r²SCAN ΔSCF on r²SCAN+rVV10 geometries run on am-HfO₂ with a surface OH concentration of 6.7 per nm², O atom (in CH4AlO; bonded to H and Al, and to Hf of the surface; accepting an H bond from O, donating an H bond to O) of the adsorbed product of the step O-AlMe2* + H2O → O-AlMe(OH)* + CH4 (earlier: AlMe3 monomer binds at O-H and loses Me as CH4), coverage 0.84 × 10¹⁴ cm⁻² (remark: its lab check passed, but had no case like this; one small patch, and a learned potential made the glass; the product may have lower forms) finished: O 1s BE (vs. E_vac of the adsorbate-free surface, one-point calibration to experiment) = 536.51 eV, XPS chemical shift of O 1s from the substrate component = 2.16 eV, initial-state contribution to the O 1s core-level shift relative to the substrate peak = 0.96 eV, O 1s final-state shift vs. the substrate line = 1.20 eV
DFT-LDA run on Ca₄Hf₃O₁₀ in the Ruddlesden-Popper structure, (001)-oriented film under 0% biaxial strain, space group P21/c (remark: not checked against measurements; the Ruddlesden-Popper cell can't hold tilts that may lower it) finished: strain-induced energy change ΔE from the zero-stress state = 52.9 meV per formula unit, average in-plane stress σ_avg (> 0 for tension) = -0.2 GPa
PBEsol + harmonic transition-state theory on rescaled r²SCAN geometries and vibrations run on zirconium disilicide [Cmcm, No. 63], interstitial C (Cᵢ) diffusion, ∥ [001] (fastest axis), P_CH₄ = P_H₂ = 1 bar, dilute behavior assumed, formation of compound phases excluded (remark: not checked against measurements; the barrier within one plane is at rougher settings; one hop wasn't confirmed by a DFT saddle, so a barrier may be higher) finished: log₁₀[Φ/(atoms m⁻¹ s⁻¹)] at 100 °C = -38.2, log₁₀[Φ/(atoms m⁻¹ s⁻¹)] at 400 °C = -8.8, log₁₀[Φ/(atoms m⁻¹ s⁻¹)] at 800 °C = 5.0
r²SCAN+rVV10 run on (110) surface of germanium with every outermost atom terminated by a single hydrogen atom, etch step (*Ge)(*GeH)2Ge(CH3) + HCl(g) → (*Ge)(*GeH)GeCl(CH3) + *GeH2 (HCl breaking the Ge-Ge chain bond), 1.36 nm² supercell (remark: not checked against measurements) finished: reactant adsorption energy (negative if bound) = -0.16 eV, ΔE_rxn from isolated reactants to product = 1.29 eV, ΔE_rxn (separated reactants → product, best site found) = 0.95 eV
LAK on r²SCAN geometries run on amorphous mixed oxide of indium, gallium and zinc in the atomic proportions 5:1:6, O atom (bonded to 3 In and 1 Ga; 3.87 Å from the defect) at an O vacancy (charge 0; the missing O was bonded to 3 In; nearest metals In at 1.5 Å, In at 2.2 Å, In at 2.6 Å, In at 3.5 Å and Zn at 3.5 Å) (remark: such values missed their lab check; a learned potential made the glass; includes a lasting rearrangement of the glass; the sign means little, as η is near 1) finished: ¹⁷O NMR quadrupolar coupling parameter C_Q = 1.81 MHz
rev-vdW-DF2 run on CH₃CHOH on (111)-oriented iridium with a preadsorbed MeCp density of 1.9 × 10¹⁴ cm⁻², 1.61 nm² surface supercell (remark: this method missed its lab check on clean surfaces; the clean surface's cell may differ in width) finished: coverage-induced change in adsorption energy from the clean surface (positive if weaker) = 0.16 eV
harmonic transition-state theory on r²SCAN+rVV10//rev-vdW-DF2 run on the reaction Ru(chd)(CO)3* → Ru(CO)3* + chd* on Al-terminated RuAl(100) precovered with 1.2 chd per nm², 1.61 nm² cell, chd: 1,3-cyclohexadiene (remark: the same calculation in rev-vdW-DF2 missed its lab check on clean surfaces' barriers; a lower path may have been missed; DFT didn't follow the whole path; may be too fast, as any rise to the separated fragments isn't counted) finished: log10 of the rate constant of the forward reaction in s⁻¹ at 200 °C = 6.3, log10 of the rate constant of the forward reaction in s⁻¹ at 300 °C = 7.6, log10 of the rate constant of the forward reaction in s⁻¹ at 400 °C = 8.5
BEEF-vdW on rev-vdW-DF2 geometries run on bare TiN(100), ordered monolayer of the amine C10H6F17N (R-NH2 → RNH2*, R = 1H,1H,2H,2H-perfluorodecyl) (remark: not checked against measurements; a small difference, which magnifies errors) finished: grafting energy per additional molecule between grafting densities of 2.80 and 3.20 nm⁻² (negative = favourable) = -1.7 eV, grafting energy per additional molecule between grafting densities of 3.20 and 3.74 nm⁻² (negative = favourable) = -1.1 eV
PW6B95-D3(BJ)//ωB97X-D3(BJ) run on encounter complex in the gas-phase protolytic reaction of TiHF₃ with H₂ yielding TiH₂F₂ and HF, S = 0 (remark: not checked against measurements) finished: enthalpy relative to the separated reactants at 298 K = 0.3 kJ mol⁻¹
r²SCAN with a full core hole run on a-GaZnO (Ga:Zn = 1:1), O atom (neighbours Ga at 1.99 Å (which has 5 O), Zn at 2.00 Å (6 O), Zn at 2.04 Å (4 O), Ga at 2.05 Å (5 O)), melt-quench model no. 4, without defects, 1 eV smearing, energy calibration from the experimental ZnO peak position (remark: not checked against measurements; a learned potential made the glass) finished: O K-edge absorption cross section at the 1st of 2 peaks = 0.97 Mb, oxygen K-edge photoabsorption cross section at peak 2 of 2 = 1.02 Mb
r²SCAN+rVV10 on r²SCAN geometries run on molybdenum [Im-3m, No. 229], (100) cleavage through a layer of substitutional Li on Mo sites, 2.52 Li atoms/nm² (1 per 4 primitive surface cells), charge-neutral supercell, cleaved between atomic layers 1.58 Å apart (remark: not checked against measurements; r2SCAN probably overstates the clean faces' magnetism) finished: ideal work of separation to form two relaxed surfaces = 6.40 J m-2
PBEsol on r²SCAN geometries run on NbAl3 [I4/mmm], Sb migration by the vacancy mechanism, on Al's site, paired with a vacancy of Al (remark: not checked against measurements) finished: Eb(solute–vacancy), with Eb > 0 for attraction = 0.75 eV
PBE0-D3(BJ)//ωB97X-D3(BJ) run on gas-phase dissociative electron attachment e⁻ + CoFCl(tmeda) → CoF(tmeda) + Cl⁻, tmeda: tetramethylethylenediamine (remark: not checked against measurements) finished: thermochemical threshold at 0 K = 1.09 eV
LAK on r²SCAN geometries run on amorphous In-Ga-Zn oxide (In:Ga:Zn = 1:2:1), In atom (bonded to 6 O; to 5 O without the defect; 2.74 Å from the defect) at an O vacancy with two H 2.2 and 4.7 Å away (charge +2; as one H on metal and a hydroxyl; the missing O was bonded to 2 In, 1 Ga and 1 Zn; the metals nearest to the vacant site are Zn at 2.0 Å, Ga at 2.1 Å, In at 2.5 Å, In at 2.9 Å and Ga at 3.2 Å) (remark: such values missed their lab check, which had only other elements; a learned potential made the glass) finished: C_Q(¹¹⁵In) = -234 MHz
r²SCAN+rVV10 run on Si(100)-(2×1), with one OH and one H on each dimer, and every OH on the same side of the row, reaction O-H* + O-SiH2(NEt2)* → (O)2SiH2* + HNEt2 (later ligand exchange; following O-H* + SiH2(NEt2)2 → O-SiH2(NEt2)* + HNEt2; the grafted Si is bonded to one O of the surface), 1.18 nm² cell (remark: so low a frequency is only rough) finished: lower limit for the imaginary reaction-coordinate frequency of the activated complex = 181 cm^-1
r2SCAN meta-GGA run on amorphous mixed oxide of indium, gallium and zinc in the atomic proportions 5:1:3, O atom (bonded to 2 In, 1 Ga and 1 Zn at 2.01 to 2.15 Å), undefected host, quenched structure no. 6 (remark: such values missed their lab check; a learned potential made the glass) finished: ¹⁷O NMR quadrupolar coupling parameter C_Q = 2.08 MHz, η (EFG) = 0.54
PBEsol ΔSCF on r²SCAN+rVV10 geometries run on OH-covered β-Ga₂O₃(010) (terminal hydroxyl density 5.8 nm⁻², bridging hydroxyl density 5.8 nm⁻²), C atom (in CH3O3S; bonded to 3 H and S) of the adsorbed product of the step OH* + MeSO3H → O3SMe* + H2O, coverage 0.73 × 10¹⁴ cm⁻² (remark: not checked against measurements; the product may have lower forms) finished: EB(C 1s) − EB(C 1s, C bonded to 3 H and S in gas-phase MeSO3H) = -1.50 eV
HSE06 ΔSCF on r²SCAN+rVV10 geometries run on am-InGaZnO₄ with a surface OH concentration of 6.9 per nm², surface Ga atom (bonded to 4 O; 4.7 Å below the adsorbate-free surface's top heavy atom) beside the adsorbed product of the step O-Sn(OMe)3* + H2O → O-Sn(OH)(OMe)2* + MeOH (earlier: Sn(OMe)4 monomer binds at O-H and loses OMe as MeOH), coverage 0.86 × 10¹⁴ cm⁻² (remark: its lab check passed, but had no case like this; one small patch, and a learned potential made the glass; the surface is metastable, as it has a lower form; its calibration, in a metal, may not carry over; the product may have lower forms) finished: Ga 2p3/2 BE (vs. E_vac of the adsorbate-free surface, one-point calibration to experiment) = 1121.81 eV
HSE06 hybrid DFT run on magnesia, nearest-neighbor B_Mg–Ti_Mg pair, lowest-energy configuration for each charge state (remark: the supercell may bias an open shell's anisotropy; not checked against measurements) finished: E_f(strained) − E_f(unstrained) for q = +2 at EF = E_VBM, hydrostatic ΔV/V0 = -1.5% = 85 meV, E_f(strained) − E_f(unstrained) for q = +2 at EF = E_VBM, hydrostatic ΔV/V0 = +1.5% = -87 meV, E_f(ε) − E_f(0) for charge state q = +2 with EF at the VBM, biaxial strain ε = -2% in the (001) plane, most favorable orientation = 187 meV, E_f(ε) − E_f(0) for charge state q = +2 with EF at the VBM, biaxial strain ε = +2% in the (001) plane, most favorable orientation = -172 meV, ΔE_form (-1% strain, uniaxial stress ∥ [110], q = +2, EF at VBM, most stable orientation) = 67 meV, ΔE_form (+1% strain, uniaxial stress ∥ [110], q = +2, EF at VBM, most stable orientation) = 17 meV
RPBE//rev-vdW-DF2 run on CH3OH adsorbed on Rh(111) precovered with 1.3 hfac per nm², 1.57 nm² cell, hfac: hexafluoroacetylacetonate (remark: the same calculation in rev-vdW-DF2 missed its lab check on clean surfaces) finished: adsorption energy E_ads (negative = bound) = -0.35 eV
r2SCAN meta-GGA run on amorphous mixed oxide of indium, gallium and zinc in the atomic proportions 3:1:1, In atom (bonded to 6 O; 2.59 Å from the defect) at interstitial H (charge +1; as a hydroxyl; nearest metals In at 2.4 Å, Zn at 2.5 Å, Zn at 2.6 Å, In at 2.6 Å and In at 2.6 Å) (remark: such values missed their lab check, which had only other elements; a learned potential made the glass) finished: C_Q(¹¹⁵In) = 138 MHz, η (EFG) = 0.81
r2SCAN meta-GGA run on corundum (aluminum oxide), nearest-neighbor Si_Al–Vac_Al pair, charge +1, C3 symmetry, atom: the defect's Si, with 6 O as neighbours (remark: the ground state's spin is unsure) finished: maximum eigenvalue of the atom's 3×3 on-site Hessian block (all other atoms frozen) = 26.1 eV/Å², on-site IFC (intermediate axis, other atoms fixed) = 24.9 eV/Å², on-site IFC (softest axis, other atoms fixed) = 21.8 eV/Å²
r2SCAN meta-GGA run on amorphous In-Ga-Zn oxide (In:Ga:Zn = 2:1:3), In atom (bonded to 6 O at 2.08 to 2.41 Å), defect-free, quenched sample 5 (remark: such values missed their lab check, which had only other elements; a learned potential made the glass) finished: C_Q(¹¹⁵In) = 182 MHz, η (EFG) = 0.54
r²SCAN+rVV10 run on wurtzite-structure Zn₀.₆₇Mg₀.₃₃O with 12.5% cation-site occupancy by indium and 6.25% charge-compensating metal-site vacancies, zero stress, single Zn₂₃Mg₁₆In₆O₄₈ SQS, lowest-energy unconstrained switching path found, 48 f.u. reversed (remark: not checked against measurements; the path passes a structure below both polar states) finished: ΔEsw (switching barrier) = 2.2 meV per formula unit
HSE06 ΔSCF run on a-Hf₀.₅Zr₀.₅O₂/a-SiO₂ stack, Si atom (bonded to 4 O at 1.59 to 1.71 Å; 2.1 Å from the defect's centre; 1.7 Å into the amorphous SiO2 from the interface) at an O vacancy (charge +2; 0.3 Å into the amorphous Hf0.5Zr0.5O2 from the interface) in a stack (remark: atoms' shifts narrowly missed their lab check; one small model of the interface; includes a wider rearrangement of the stack; atoms move off their sites; the frozen core made Si's shifts 12% too large in test molecules) finished: Si 2p BE shift vs. the same atom without the defect = 1.87 eV
HSE06 hybrid DFT run on As_Ga substitutional defect near the HfO₂/GaAs(110) interface, site 1.1 Å inside GaAs from interface 2, where the lower (110) face of GaAs meets HfO₂, with 3 As and 1 O nearest neighbours (remark: one site in one model; this method missed its lab check; includes rebonding) finished: 1D configuration coordinate offset ΔQ, charge states +2/0 = 17.2 amu^½ Å
r²SCAN-D4//ωB97X-D3(BJ) run on gaseous Pt(CO)2(NMe3), name: dicarbonyl(trimethylamine)platinum (remark: not checked against measurements) finished: IE_v = 7.87 eV, adiabatic ionization energy = 7.24 eV, adiabatic electron affinity EA_ad (anion fragments into a weakly bound complex) = 0.69 eV, VDE of the anionic complex of weakly interacting fragments = 1.37 eV
HSE06 on r²SCAN geometries run on amorphous mixed oxide of indium, gallium and zinc in the atomic proportions 4:1:1, O atom (bonded to 3 In and 1 Ga at 1.89 to 2.54 Å), undefected host, quenched structure no. 6 (remark: such values missed their lab check; a learned potential made the glass) finished: ¹⁷O NMR quadrupolar coupling parameter C_Q = -3.27 MHz
HSE06 on r²SCAN geometries run on a-GaZnO (Ga:Zn = 5:1), Ga atom (bonded to 4 O; 2.90 Å from the defect) at interstitial H (charge +1; as a hydroxyl; nearest metals Ga at 2.4 Å, Ga at 2.5 Å, Ga at 2.9 Å, Ga at 3.0 Å and Ga at 3.0 Å) (remark: such values missed their lab check; a learned potential made the glass) finished: C_Q(⁷¹Ga) = -16.1 MHz
PBEsol on r²SCAN geometries run on Ta2AlC [P63/mmc], Ti migration by the vacancy mechanism, starting from Ti on Al's site and a vacancy of Al, whose lowest pair has Ti moved to Ta's site (remark: the same calculation in r2SCAN missed its lab check; diffusion in real samples may be far faster) finished: activation energy of diffusion with equilibrium vacancies, referenced to bulk Al = 4.18 eV
LDA + Kubo-Greenwood on PBEsol geometries run on TaC [Fm-3m], randomly placed Cu atoms on Ta sites, 2.9 per 100 lattice sites, or 6% of the Ta sites, atoms at rest, averaged over directions finished: residual (zero-temperature) resistivity = 33.1 μΩ-cm, ρ_res/c (c = defect concentration) = 11 μΩ cm per % of sites
HSE06 on r²SCAN geometries run on gallium(III) arsenide [F-43m, No. 216], Sn substituting for Ga at the Ga-core 60° perfect dislocation, Burgers vector 1/2⟨110⟩, line along ⟨110⟩, glide plane (111), core structure: glide set, with a 5/7 ring and a single period, one defect per 16.0 Å of line (remark: not checked against measurements; includes the potential of a charged line, which depends on the cell) finished: (+1/0) transition level above the bulk valence band maximum for the defect at the dislocation core = 0.55 eV, (0/-1) transition level above the bulk valence band maximum for the defect at the dislocation core = 0.58 eV